Calculations on zinc blende AlN with Be on 12.5% of the cation sites and Zr on 12.5% of the cation sites (stress-free, one quasi-random Al36Be6Zr6N48 cell) with r²SCAN+rVV10 yield an effective coordination number (ECN) of N of 3.9 and a d_mean(N), bond length of 1.902 Å.